Calculated properties

When SrO (Fm-3m) is measured, the smallest direct gap is 5.79 eV (NaCl type, single crystal, 2 K, direct gap at X point). According to r²SCAN, B1 SrO has a theoretical E_g (direct) of 3.88 eV.